First-principles data

A neutral interstitial F atom in YScO3 (yttrium scandate) in #148 (40-atom cell, μ_i = μ_i(pure element)) was studied in r2SCAN+rVV10 (remark: doubtful: it includes the strain energy of another functional's geometry), where its formation energy equals -1.12 eV. Rb2TiBr2Cl4 in #139 was studied in LDA, where its volume equals 25.8 Å³ per atom. Within HSE06, the (11-20) face of Ba2Pt2Al intermetallic in #166 (4.4-Å-thick slab) is found to have a work function of 2.09 eV. Ge at the O position in anatase titanium dioxide in #141 (substitution level 1/20) was studied in ωB97X (remark: doubtful), where its calculated widest gap near the Fermi level equals 5.512 eV. Measurements on undoped TiO2 (anatase, I41/amd) find a band gap of 3.2 eV (bulk value). Ti2PtPdGa2 intermetallic in #187 was studied in PET-MAD-S 1.6 (machine-learned potential), where its bulk modulus equals 149 GPa. the strontium calcium tin oxide SrCaSn2O6 in #31 was studied in r²SCAN, where its lattice constant a equals 7.989 Å, its lattice constant b equals 5.718 Å and its lattice constant c equals 5.622 Å. pseudobrookite-type Sc2TiO5 was studied in SevenNet-0 (machine-learned potential), where its shear modulus (Hill average) equals 58.51 GPa, its Young's modulus (Hill average) equals 156.1 GPa, its Poisson's ratio (Hill average) equals 0.334, its longitudinal speed of sound in a polycrystal equals 8.166 km/s, its transverse speed of sound in a polycrystal equals 4.074 km/s and its elastic Debye temperature equals 581.4 K. Bi at the As position (next to 4 Ga) in In2Ga2BAs5 in #119 (substitution level 1/25) was studied in PET-MAD-S 1.6 (machine-learned potential), where its substitution energy equals 1.27 eV. The (101) face of PdNi4 intermetallic in #139 (10.1-Å-thick slab) was studied in r²SCAN, where its surface energy equals 2.09 J/m². The (110) face of HfFeRhAl intermetallic in #216 (4.3-Å-thick slab) was studied in HSE06, where its magnetic moment equals 0.44 μB per atom. Within LDA, the (100) face of BaCdAsF in #129 (6.6-Å-thick slab) is found to have an electron affinity of 3.22 eV. Within TM, Ti at the Cr position in KCrS2 (potassium chromium disulfide) in #160 (substitution level 1/7) (remark: doubtful) is found to have a net spin moment of the cell of 17 μB and a largest spin moment on one atom of 2.936 μB. An ultrathin sheet of tantalum manganese sulfide TaMn2S6 in #12 (2-layer) was studied in v2-sregTM, where its density of states within about 0.2 eV of the Fermi level equals 0.365 states/eV per atom, its spin polarisation near the Fermi level equals -82.59 % and its largest spin moment on one atom equals 2.610 μB. Within r2SCAN+D3(BJ), the calcium lanthanum selenide CaLa3Se4 in #65 is found to have a density of states within about 0.4 eV of the Fermi level of 0.511 states/eV per atom. The (010) face of lead tin sulfide Pb2SnS3 in #59 (6.2-Å-thick slab) was studied in HISS, where its ionization energy equals 4.43 eV. Within HSE06, Br at the S position (site 3 of 3) in lanthanum titanium aluminum sulfide La3TiAlS7 in #173 (substitution level 1/14) (remark: doubtful) is found to have a spin polarisation near the Fermi level of -3.28 %. A (11-20)-cut slab of vanadium gallium oxide VGaO2 (thickness ≈ 8 Å, indices referred to the ordered cell) was studied in HSE06, where its density of states within about 0.2 eV of the Fermi level equals 0.192 states/eV per atom. Within r2SCAN+D3(BJ), Al4Se3S3 in Cm is found to have a density of 3.462 g/cm³, a mean distance to the nearest neighbour of 2.320 Å, a lattice constant a of 19.15 Å, a lattice constant b of 3.680 Å, a lattice constant c of 6.004 Å and a β of the conventional cell of 91.25 °. The (10-11) face of tantalum indium selenide Ta3In2Se6 in #155 (10.1-Å-thick slab) was studied in LDA, where its work function equals 4.26 eV. A neutral N monovacancy in Mo2N (dimolybdenum nitride) in #59 (in the nitrogen-rich limit, using a cell of 24 atoms) was studied in SevenNet-0 (machine-learned potential), where its formation energy equals 1.13 eV. A (10-10) film of Y3PdAl3Si2 (about 12 Å thick (on the ordered crystal's own axes), with La for the outermost Y) was studied in PBEsol, where its mean distance to the nearest neighbour equals 2.720 Å, its height between the outermost atoms equals 11.18 Å and its distance from a replaced site to the nearest atom of the rest of the film equals 2.977 Å. Mg substituting for Cu in Ba2CuO2F in R-3m (1 in 7) was studied in HSE06, where its calculated widest gap near the Fermi level equals 2.531 eV, its calculated gap between filled and empty levels equals 0.739 eV, its net spin moment of the cell equals 1 μB and its largest spin moment on one atom equals 0.045 μB. Er at the Sn position in Ti2Sn intermetallic in #194 (x_Er = 25%) was studied in MVS, where its spin polarisation near the Fermi level equals 2.62 %, its net spin moment of the cell equals 2.062 μB and its largest spin moment on one atom equals 3.444 μB. Within HSE06, Si substituting for As in CeNiAs in P-6m2 (1 in 8) is found to have a density of states within about 0.4 eV of the Fermi level of 0.274 states/eV per atom, a spin polarisation near the Fermi level of 12.36 %, a net spin moment of the cell of 7.992 μB and a largest spin moment on one atom of 0.981 μB. Within r²SCAN, Al at the Mg position in MgMoPt6 intermetallic in #123 (substitution level 1/4) is found to have a density of states within about 0.4 eV of the Fermi level of 0.668 states/eV per atom. Within HSE06, the (100) face of YRh2Zn2 intermetallic in #127 (7.2-Å-thick slab) is found to have a calculated band gap of 0.00 eV. Rh4Ni intermetallic in #139 was studied in HSE06, where its density of states within about 0.2 eV of the Fermi level equals 0.823 states/eV per atom. Within r²SCAN, the (100) surface of Pb3Sn2SeTe4 in Imm2 (8.9 Å film) is found to have a surface energy of 0.24 J/m². Within HSE06, the (110) face of Mg4ScRh5 intermetallic in #123 (6.6-Å-thick slab) is found to have a calculated band gap of 0.00 eV. Within PET-OMat-S (machine-learned potential), HgGa2S2Se2 in #5 is found to have a bulk modulus of 34 GPa. Within r²SCAN, SnGe3Si6 in Imm2 is found to have a lattice constant a of 3.963 Å, a lattice constant b of 3.963 Å and a lattice constant c of 28.19 Å. A neutral Pd self-interstitial in SrPd3Au2 intermetallic in #191 (36-atom cell, μ_i = μ_i(pure element)) was studied in r²SCAN, where its formation energy equals 0.52 eV.